DFT results

HSE06 ΔSCF on r²SCAN+rVV10 geometries predicts that a C atom (in C6H16NSi; bonded to 3 H and C; one of 4 alike) of reacted SiH3(NiPr2) (split into C6H16NSi (on Cu and O) and H (on Cu)) on bare Cu2O(111) (coverage 0.81 per nm²) (remark: its lab check passed, but had no case like this; another termination may be more stable; the surface is metastable, as it has a lower form; includes a rearrangement of the slab; other products may be lower) has a binding energy E_b of the carbon 1s level with respect to the vacuum level of the surface without adsorbates (calibrated to one measured line) of 290.16 eV. PBEsol ΔSCF on r²SCAN+rVV10 geometries predicts that a surface C atom (bonded to 3 Si, and to B of the adsorbate; 0.1 Å above the adsorbate-free surface's top heavy atom) beside reacted BCl3 (split into BCl2 (on C and Si) and Cl (on Si)) on unterminated 4H-SiC(11-20) surface (adsorbed at a surface density of 0.93 × 10¹⁴ per cm²) (remark: its lab check passed, but had no case like this; other products may be lower) has a binding energy E_b of the carbon 1s level with respect to the vacuum level of the surface without adsorbates (calibrated to one measured line) of 289.05 eV and a C 1s core-level shift with respect to the substrate line of 0.95 eV.